First-principles data

| Compound | Space group | System | Method | Remark | Overall reaction energy, normalised to the number of atoms removed [eV] |
|---|---|---|---|---|---|
| α-AlF3(01-12) at its sixfold-coordinated site | - | reaction Al* + 3 F* + 3 CH3SH(g) → Al vacancy + Al(SCH3)3(g) + 3 HF(g) at a top Al atom (originally bonded to 6 F), 1.92 nm² surface cell | rev-vdW-DF2//r2SCAN+rVV10 | r2SCAN+rVV10 missed its lab check on which materials etch | 7.02 |
| fluorinated α-Al2O3(0001), with 10.2 F per nm² | - | reaction Al* + 3 F* + 2 PEt3(g) → Al vacancy + AlF3(PEt3)2(g) at a top Al atom (originally bonded to 3 F and 3 O), in a rebuilt form of the surface, 1.37 nm² cell | ωB97M-V//r2SCAN+rVV10 | not checked against measurements; the surface has many rebuilt forms, and lower ones may exist | 2.38 |
| (-111) surface of HfF4 | - | reaction Hf* + 4 F* + 4 CH4(g) → Hf vacancy + Hf(CH3)4(g) + 4 HF(g) at a top Hf atom (originally bonded to 6 F), 1.78 nm² surface cell | ωB97M-V//r2SCAN+rVV10 | r2SCAN+rVV10 missed its lab check on which materials etch | 12.53 |
| Ga2O3 in its bulk form | C2/m | etch reaction 1/2 Ga2O3(s) + 3 HCl(g) + THF(g) → GaCl3(THF)(g) + 1.5 H2O(g) | rev-vdW-DF2//r2SCAN+rVV10 | only r2SCAN+rVV10 has a lab check's verdict | -1.29 |
| fluorinated (-111) facet of m-HfO2 carrying 18.3 F per square nanometre | - | reaction Hf* + 4 F* + 3 CH3OH(g) → Hf vacancy + HfF(OCH3)3(g) + 3 HF(g) at a top Hf atom (originally bonded to 6 F; already out on the surface, 6.3 Å from its lattice site), rebuilt surface geometry, in-plane cell area 1.31 nm² | RPBE//r2SCAN+rVV10 | r2SCAN+rVV10 missed its lab check on which materials etch; the surface has many rebuilt forms, and lower ones may exist; the surface is metastable, as it has a lower form | 2.38 |
| GaF3(01-12) surface at a six-coordinate site | - | reaction Ga* + 3 F* + 2 Zn(C2H5)2(g) → Ga vacancy + GaF(C2H5)2(g) + 2 ZnF(C2H5)(g) at a top Ga atom (originally bonded to 6 F), 2.01 nm² surface cell | HSE06-D3(BJ)//r2SCAN+rVV10 | r2SCAN+rVV10 missed its lab check on which materials etch | 3.23 |
| CuCl(110) | - | reaction Cu* + Cl* + 2 N2H4(g) → Cu vacancy + CuCl(N2H4)2(g) at a top Cu atom (originally bonded to 3 Cl), 1.60 nm² cell | rev-vdW-DF2//r2SCAN+rVV10 | not checked against measurements; the whole slab distorted, so it may not be the real surface | 0.18 |
| SnO2(110) (rutile, fluorinated, F coverage 9.3 nm⁻²) | - | reaction Sn* + 4 F* + 3 HBr(g) → Sn vacancy + SnFBr3(g) + 3 HF(g) at a top Sn atom (originally bonded to 5 O and 1 F), 1.29 nm² surface cell | r2SCAN+rVV10 | this method missed its lab check on which materials etch; sensitive to the slab's thickness | 4.28 |